| Formula | System | Theory | Remark | Result |
|---|---|---|---|---|
| bare Ru(0001) slab | bis(cyclopentadienyl)dimethylhafnium adsorbed on a full inhibitor layer of aniline (bound by aniline → C6H6N* + ½ H2; 1.9 per nm²), 1.57 nm² cell | r2SCAN+rVV10 | - | nearest-neighbor distance from the molecule's H to surface Ru 2.14 angstrom; Hf height of the precursor above the pristine layer's top heavy atom 2.7 angstrom; net molecular charge in the adsorbed state (Bader partitioning) 0.03 e |
| native-oxide model for ruthenium consisting of a disordered RuO₂ layer on Ru(0001) with 3.8 OH per square nanometre | H2 adsorbed on a full inhibitor layer of acetic acid (bound by AcOH + OH* → C2H3O2* + H2O; 3.8 per nm²), 1.57 nm² cell | r2SCAN+rVV10 | one patch of a glass that a learned potential made | nearest-neighbor distance from the molecule's H to surface Ru 1.95 angstrom; largest adsorption-induced H–H bond stretch in the molecule 7 %; net molecular charge in the adsorbed state (Bader partitioning) 0.09 e |